Simulation summary

Task: estimate the HSE06 result for Hf5TiRh8In2 in #10 (remark: doubtful: it includes the strain energy of another functional's geometry).
Answer: ΔH_mix relative to Hf3Rh4In (R-3m) and Ti3Rh4In (R-3m) 2.574 meV atom⁻¹